Simulation summary

Formula  Symmetry  System  Theory  Remark  ¹¹B Fermi contact term A_iso [MHz]  ¹¹B anisotropic hyperfine constant b (A∥ = a + 2b) [MHz]  ¹¹B quadrupolar coupling constant CQ [MHz]  Atomic spin population (Voronoi partitioning) [electrons]
h-boron nitride  #194  boron antisite on the nitrogen site (BN), at the measured lattice, charge +1, spin 1/2, about C1 symmetry, nucleus: B with 2 N at 1.41 to 1.44 Å and 1 B at 1.71 Å, 1.71 Å from the atom with the most spin  DD-PBE0 on HSE06 geometries  the state is in doubt  79.1  13.2  4.01  0.135